crystal & space group & case & measured & functional & remark & result \\
\hline
AlMg2NaSeS3 & Cm & - & - & DFT (PBEsol) & - & volume per atom 23 Å3/atom \\
PtS2Cl6 & P-1 & at 1 GPa & - & HSE06+D3(BJ) & doubtful & conduction-band effective mass 0.78 m_e \\
Al3CuRu & I4mm & +6.75% shear strain between [110] and [001] & - & MS2 & - & DOS within ~0.2 eV of EF 0.214 states/eV per atom; elastic strain energy 21.50 meV atom⁻¹; shearing stress 7.682 GPa \\
V3Pd7 & C2/m & spins alternating (010) planes & - & DFT-LDA & doubtful: it includes the strain energy of another functional's geometry & ΔE with respect to the FM-initialized state 13.70 meV per V atom \\
CoCu3C6N6 & P-31m & on the lattice of CoAg3C6N6 & - & RS-DDH & - & theoretical direct band gap 4.935 eV \\
AuNi2La2 & Cmmm & -0.8% biaxial strain in the (001) plane & - & MACE-MPA-0 (machine-learned potential) & - & elastic strain energy 0.876 meV atom⁻¹; mean in-plane stress (negative in compression) -0.811 GPa \\
Ni4PtHf & F-43m & - & - & MS0 & - & DOS within ~0.2 eV of EF 0.819 states/eV per atom \\
Hg2Cd3S4Te & R3m & +0.75% biaxial strain in the (10-10) plane & - & r2SCAN meta-GGA & - & theoretical bandgap 0.0 eV \\
SrBaSbBr & R3m & - & - & DFT (PBEsol) & - & elastic stiffness constant C13 16.94 GPa; elastic stiffness constant C33 26.86 GPa; elastic stiffness constant C44 15.48 GPa; Poisson's ratio (Hill) 0.270; longitudinal acoustic velocity (polycrystalline average) 2.963 km/s; transverse elastic wave velocity in the polycrystal 1.664 km/s \\
Al4In2N3Sb3 & P3m1 & - & - & HSE06 hybrid DFT & - & DOS within ~0.4 eV of EF 0.273 states/eV per atom \\
Ca3Hf2S7 & I4/mmm & - & - & MACE-MPA-0 (machine-learned potential) & - & softest optical mode frequency at q = 0 (negative if unstable) -129.4 cm-1 \\
VC & P-6m2 & - & VC (cubic, Fm-3m): Poisson's ratio = 0.22 & DFT (PBEsol) & - & elastic stiffness constant C12 174.4 GPa; elastic stiffness constant C13 165.1 GPa; elastic stiffness constant C33 714.0 GPa; elastic stiffness constant C44 118.4 GPa; largest atomic spin magnetic moment 0.498 Bohr magnetons; Poisson's ratio (Hill) 0.282 \\